DFT results

According to DD-r2SCANH, KTaO3 (space group Pm-3m) (+2% uniaxial strain along [111], other dimensions held) has a theoretical band gap of 4.1 eV. Measurements on unstrained KTaO3 (perovskite, Pm-3m) find a band gap of 3.5 eV.

According to HSE, InAl4P5 (space group I-4) has a theoretical band gap of 2.4 eV.

According to PBEsol+SOC, Rb2PoCl6 (space group Fm-3m) has a theoretical band gap of 2.1 eV.

At the HSE level, Cs2K2Cu3Ag (space group #25) shows a theoretical band gap of 0.0 eV.